A (1 0 0)-oriented surface of CeGe2Ni2 (I4/mmm, tetragonal) (t_film = 4.1 Å) was studied in PET-OMat-S (machine-learned potential), where its γ<sub>surf</sub> equals 1.10 J/m². a CdGe<sub>2</sub>O<sub>6</sub>Sn(001) slab (No. 15) (thickness t = 10.5 Å) was studied in DFT (LDA) (remark: doubtful: it includes the strain energy of another functional's geometry), where its γ<sub>surf</sub> equals 0.81 J/m². Within r2SCAN+rVV10, an AsBa<sub>4</sub>Br<sub>5</sub>(100) slab (No. 71) (thickness t = 4.9 Å) is found to have a γ<sub>surf</sub> of 0.42 J/m². Within MS-PBEl, a N<sub>6</sub>YZr<sub>5</sub>(010) slab (No. 12) (thickness t = 14.6 Å) (remark: doubtful: it includes the strain energy of another functional's geometry) is found to have a γ<sub>surf</sub> of 2.75 J/m². a GeO<sub>6</sub>SiSn(11-20) slab (No. 149) (thickness t = 9.6 Å) was studied in DFT-PBEsol, where its γ<sub>surf</sub> equals 1.53 J/m². Within TPSS, a H<sub>2</sub>Ra<sub>2</sub>Te(101) slab (No. 139) (thickness t = 12.7 Å) (remark: doubtful: it includes the strain energy of another functional's geometry) is found to have a γ<sub>surf</sub> of 0.43 J/m². Within DFT-PBEsol, a Ga<sub>6</sub>Sr(101) slab (No. 125) (thickness t = 7.2 Å) (remark: doubtful: the cells may differ in a second way, such as a distortion that only some of them made, so their differences needn't come from the stated change) is found to have a γ<sub>surf</sub> of 0.89 J/m². The (100) surface of YGeS (I4/mmm) (7.5 Å film) was studied in rev-vdW-DF2 (remark: doubtful: it includes the strain energy of another functional's geometry), where its γ<sub>surf</sub> equals 1.19 J/m². an AgAuBaMg<sub>2</sub>(100) slab (No. 107) (thickness t = 4.5 Å) was studied in r2SCAN+SOC, where its γ<sub>surf</sub> equals 0.72 J/m². Within optB86b-vdW, an AgAl<sub>3</sub>(110) slab (No. 129) (thickness t = 6.1 Å) (remark: doubtful: it includes the strain energy of another functional's geometry) is found to have a γ<sub>surf</sub> of 1.12 J/m². Within HISS, the (11-20) surface of Cd2Hg3S2Te3 (R3m) (6.6 Å film) (remark: doubtful: it includes the strain energy of another functional's geometry) is found to have a γ<sub>surf</sub> of 0.21 J/m². an AlGa<sub>2</sub>Ni<sub>3</sub>(11-20) slab (No. 164) (thickness t = 8.1 Å) was studied in r2SCAN+rVV10, where its γ<sub>surf</sub> equals 1.66 J/m². a CdPb<sub>2</sub>SeTe<sub>2</sub>(010) slab (No. 44) (thickness t = 9.3 Å) was studied in DFT-PBEsol, where its γ<sub>surf</sub> equals 0.25 J/m². an Ag<sub>2</sub>SrZn(11-20) slab (No. 166) (thickness t = 6.8 Å) was studied in r2SCAN+SOC, where its γ<sub>surf</sub> equals 0.78 J/m². a CKNS(010) slab (No. 57) (thickness t = 6.6 Å) was studied in PET-OMat-S (machine-learned potential), where its γ<sub>surf</sub> equals 0.12 J/m². a Cu<sub>2</sub>Pd<sub>5</sub>Sb(100) slab (No. 139) (thickness t = 6.1 Å) was studied in DFT-PBEsol, where its γ<sub>surf</sub> equals 1.64 J/m².